First-principles data

Crystal & Symmetry & System & Theory & Remark & Result \\
\hline
YCo$_2$Si$_2$ & I4/mmm, tetragonal & (100) surface, d$_{slab}$ = 3.8 Å & MS-B86bl & - & DOS within ~0.2 eV of E$_F$ 0.882 states/eV per atom \\
Al$_6$C$_3$N$_2$ & R-3m, rhombohedral & Sn$_{\mathrm{Al}}$ center (next to 1 C and 3 N), 1 in every 24 substituted & DFT-LDA & doubtful & total magnetic moment per cell 0.001 μ_B; largest local spin magnetic moment μ$_{spin}$ 0.000 μ_B \\
Hf3TiO8 & Pm & N substituting for O (site 4 of 8), 1 in 32 & r2SCAN meta-GGA & - & substitution energy E$_{sub}$ 5.0 eV \\
Y$_6$AsSe$_5$ & C2/m, monoclinic & O$_{\mathrm{i}}^{0}$ center, simulation box of 36 atoms & HSEsol & - & DOS within ~0.4 eV of E$_F$ 0.334 states/eV per atom \\
Co$_5$Pd$_3$ & P3m1, trigonal & (11-20) surface, d$_{slab}$ = 3.9 Å & r2SCAN meta-GGA & - & vacuum work function 4.6 eV \\
Sc$_5$SiS$_4$ & I4/m, tetragonal & - & DFT (PBEsol) & - & bulk modulus B$_0$ 102 GPa \\
TiAuZnGa & Pmmm, orthorhombic & Mg$_{\mathrm{Zn}}$ center, 1 in every 8 substituted & DFT (PBEsol) & - & DOS within ~0.4 eV of E$_F$ 0.599 states/eV per atom \\
Ti$_3$Sb & I4/mcm, tetragonal & (101) surface, d$_{slab}$ = 9.3 Å & HSE03 & doubtful: it includes the strain energy of another functional's geometry & specific surface energy 1.6 J/m^2 \\
ZrTa$_2$NbN$_4$ & P-6m2, hexagonal & - & r2SCAN+D3(BJ) & - & volume 11 Å3/atom \\
Ti$_3$Nb$_2$W$_2$N$_7$ & P3m1, trigonal & - & MACE-MPA-0 (machine-learned potential) & - & Hill shear modulus 151.3 GPa; VRH Young's modulus 397.4 GPa; C$_{11}$ 624.0 GPa; C$_{12}$ 236.1 GPa; C$_{13}$ 198.3 GPa; C$_{33}$ 682.4 GPa \\
Be$_3$Se$_2$S & C2/m, monoclinic & - & HSE06+D3 & - & Hill shear modulus 18.99 GPa; VRH Young's modulus 47.90 GPa; ΔE$_{mix}$ vs. P-3m1 BeSe and P-3m1 BeS 2.376 meV per atom; polycrystalline Poisson's ratio ν (Hill average) 0.261 \\
Mg$_{12}$InSn$_3$ & P4/mmm, tetragonal & Sn$_{\mathrm{Mg}}^{0}$ center (site 3 of 5), 32-atom cell, μ$_i$ = μ$_i$(pure element) & DFT (PBEsol) & - & E$_{form}$ 0.1 eV \\